3.0×10²¹ cm⁻³ Se-doped SiC (polytype 4H, P63mc, C-site dopant fraction 6.25%), ordered array of neutral impurities on hexagonal (h) sites, 4 nearest-neighbor Si, pure host's r2SCAN lattice, local symmetry 3m, spin-orbit coupling neglected | LAK on r2SCAN geometries (remark: not checked against measurements; the structure may be peculiar to so small a cell; another form is close in energy, and other methods may prefer it) | theoretical mean energy of the impurity band in the gap (above the valence band edge) 1.02 eV | theoretical bottom of the impurity band in the gap (above the valence band edge) 0.00 eV | theoretical top of the impurity band in the gap (above the valence band edge) 1.58 eV | filling of the impurity band in the gap 100 % | share on Se of the impurity band in the gap 10 % | share on Se's neighbors of the impurity band in the gap 37 %
F-modified AlN(0001) surface (3 F per 4 top Al) after exchanging 3.0 N per nm² for 3 F each, reaction N(surface) + 3/2 F2(g) → 3 F(surface) + 1/2 N2(g), lateral cell area of 1.00 nm² | r2SCAN+rVV10 (remark: not checked against measurements; a rebuilt layer, which a real surface needn't reach; the polar slab has an unscreened field) | mean reaction energy (from zero up to this coverage) -12.27 eV
amorphous SiO2 slab with an areal density of 4.1 OH per nm², etch step (*O)2SiF2 + HF(g) + NH3(g) → (*O)SiF3 + *OH + NH3(g) (HF breaking the Si-O back bond, with NH3 as the proton's relay), site with one Si atom initially bonded to two F (1.58, 1.58 Å) and two O (1.59, 1.61 Å), 1.45 nm² surface cell | r2SCAN+rVV10 (remark: not checked against measurements; one patch of a glass that a learned potential made; one site of one small amorphous model; the product is barely a minimum; the reference surface relaxed to a lower form; the surface is metastable, as it has a lower form) | reaction energy (from the separated reactants to the adsorbed products, before desorption) -1.18 eV
one B atom on free-standing monolayer h-BN with a four-atom hole (one B and its three neighbours), at the transition state for permeation | r2SCAN+rVV10 (remark: bonds of the sheet break open; changing places with one of the sheet's atoms may be far easier) | harmonic wavenumber of the guest with the sheet held still (highest mode) 1137 cm-1 | harmonic wavenumber of the guest with the sheet held still (2nd highest mode) 585 cm-1 | harmonic wavenumber of the guest with the sheet held still (3rd highest mode, negative if imaginary) -116 cm-1